{"formula": "amorphous HfO2 surface bearing 6.7 OH groups per nm²", "case": "tetrakis(dimethylamido)hafnium adsorbed on a full inhibitor layer of pivalic acid (bound by tBuCOOH + OH* → C5H9O2* + H2O; 3.3 per nm²), less one molecule per cell,, 1.19 nm² cell", "xc": "rev-vdW-DF2//r2SCAN+rVV10", "remark": "not checked against measurements; one patch of a glass that a learned potential made", "energy of molecular adsorption, with negative values meaning bound [eV]": -0.83}
{"formula": "amorphous SiO2 surface bearing 4.1 OH groups per nm²", "case": "tricarbonyl(1,3-cyclohexadiene)ruthenium adsorbed on a full inhibitor layer of trimethoxy(propyl)silane (bound by Si(nPr)(OMe)3 + H* → SiC5H13O2* + CH4O; 2.8 per nm²), 1.45 nm² cell", "xc": "ωB97M-V//r2SCAN+rVV10", "remark": "not checked against measurements; one patch of a glass that a learned potential made; the slab has a lower form", "energy of molecular adsorption, with negative values meaning bound [eV]": -0.66}
{"formula": "clean W(110)", "case": "bis(ethylcyclopentadienyl)ruthenium adsorbed on a full inhibitor layer of 3-hexyne (bound by hexyne → C6H9* + ½ H2; 3.4 per nm²), 1.48 nm² cell", "xc": "optB88-vdW//r2SCAN+rVV10", "remark": "not checked against measurements", "energy of molecular adsorption, with negative values meaning bound [eV]": -0.96}
{"formula": "amorphous Al2O3 with 7.2 OH per nm²", "case": "bis(ethylcyclopentadienyl)ruthenium adsorbed on a full inhibitor layer of acetic acid (bound by AcOH + OH* → C2H3O2* + H2O; 5.4 per nm²), 1.11 nm² cell", "xc": "HSE06-D3(BJ)//r2SCAN+rVV10", "remark": "not checked against measurements; crowded by its periodic images; one patch of a glass that a learned potential made; the reference layer relaxed to a lower form; the slab has a lower form", "energy of molecular adsorption, with negative values meaning bound [eV]": -0.85}
{"formula": "bare WC(0001), ending in W", "case": "HfCl4 adsorbed, 0.88 nm² cell", "xc": "optB88-vdW//r2SCAN+rVV10", "remark": "not checked against measurements; a lower, reacted state exists; the adsorbed molecule has a nearly broken bond", "energy of molecular adsorption, with negative values meaning bound [eV]": -2.35}
{"formula": "clean Ru(0001)", "case": "RuO4 adsorbed on a full inhibitor layer of ethanethiol (bound by EtSH → C2H5S* + ½ H2; 6.3 per nm²), less one molecule per cell,, 1.57 nm² cell", "xc": "r2SCAN+rVV10", "remark": "not checked against measurements; the inhibitors move aside, over an unknown barrier", "energy of molecular adsorption, with negative values meaning bound [eV]": -3.32}
{"formula": "a-Si3N4 slab terminated by NH2 (4.3 nm⁻²) and NH (4.3 nm⁻²)", "case": "bis(cyclopentadienyl)dihydridomolybdenum adsorbed on a full inhibitor layer of acetylacetone (enol) (bound by Hacac + NH2* → C5H7O2* + NH3; 3.4 per nm²), 1.16 nm² cell", "xc": "rev-vdW-DF2//r2SCAN+rVV10", "remark": "not checked against measurements; one patch of a glass that a learned potential made; the slab has a lower form", "energy of molecular adsorption, with negative values meaning bound [eV]": -0.60}
{"formula": "bare TiN(100)", "case": "dicarbonyl(cyclopentadienyl)cobalt adsorbed, 1.16 nm² cell", "xc": "RPBE//r2SCAN+rVV10", "remark": "not checked against measurements; the adsorbed molecule has a nearly broken bond", "energy of molecular adsorption, with negative values meaning bound [eV]": -0.07}
{"formula": "amorphous Ta2O5 surface bearing 4.7 OH groups per nm²", "case": "tricarbonyl(trimethylenemethane)ruthenium adsorbed on a full inhibitor layer of trimethoxy(propyl)silane (bound by Si(nPr)(OMe)3 + H* → SiC5H13O2* + CH4O; 1.6 per nm²), 1.27 nm² cell", "xc": "ωB97M-V//r2SCAN+rVV10", "remark": "not checked against measurements; one patch of a glass that a learned potential made; the slab has a lower form", "energy of molecular adsorption, with negative values meaning bound [eV]": -0.72}
{"formula": "AlN(0001) with every outermost Al atom capped by NH2 or NH3 in a 3:1 ratio, after MoOCl4 reacts at N-H* to give N-MoOCl3* and HCl", "case": "H2 adsorbed, 1.00 nm² cell", "xc": "rev-vdW-DF2//r2SCAN+rVV10", "remark": "not checked against measurements; the polar slab has an unscreened field; the precursor's own reaction is doubtful; the reference surface relaxed to a lower form", "energy of molecular adsorption, with negative values meaning bound [eV]": -0.07}
{"formula": "Si(100)-(2×1) with two H per dimer, one on each dimer atom", "case": "(cyclopentadienyl)tris(dimethylamido)hafnium adsorbed, 1.18 nm² cell", "xc": "ωB97M-V//r2SCAN+rVV10", "remark": "not checked against measurements", "energy of molecular adsorption, with negative values meaning bound [eV]": -0.81}
{"formula": "amorphous Si2N2O with 1.7 NH2, 3.4 OH and 3.4 NH per nm²", "case": "bis(ethylcyclopentadienyl)ruthenium adsorbed, 1.18 nm² cell", "xc": "HSE06-D3(BJ)//r2SCAN+rVV10", "remark": "not checked against measurements; one patch of a glass that a learned potential made; the slab has a lower form", "energy of molecular adsorption, with negative values meaning bound [eV]": -1.05}
{"formula": "clean Pt(111)", "case": "tetrakis(dimethylamido)hafnium adsorbed on a full inhibitor layer of (dimethylamino)trimethylsilane (bound by SiMe3(NMe2) → SiC5H14N* + ½ H2; 1.8 per nm²), 1.67 nm² cell", "xc": "r2SCAN+rVV10", "remark": "not checked against measurements", "energy of molecular adsorption, with negative values meaning bound [eV]": -0.79}
{"formula": "clean Cu(111)", "case": "bis(cyclopentadienyl)cobalt adsorbed, 0.88 nm² cell", "xc": "rev-vdW-DF2//r2SCAN+rVV10", "remark": "this method missed its lab check on desorption", "energy of molecular adsorption, with negative values meaning bound [eV]": -1.07}
{"formula": "bare NiSi(010) slab cut from the Pnma cell with b as its shortest edge", "case": "HfCl4 adsorbed on a full inhibitor layer of aniline (bound by aniline → C6H6N* + H*; 2.7 per nm²), less one molecule per cell,, 1.13 nm² cell", "xc": "r2SCAN+rVV10", "remark": "not checked against measurements; the slab has a lower form", "energy of molecular adsorption, with negative values meaning bound [eV]": -1.37}
{"formula": "clean Mo(110)", "case": "Mo(CO)6 adsorbed, 1.12 nm² cell", "xc": "r2SCAN+rVV10", "remark": "the adsorbed molecule has a nearly broken bond", "energy of molecular adsorption, with negative values meaning bound [eV]": -5.35}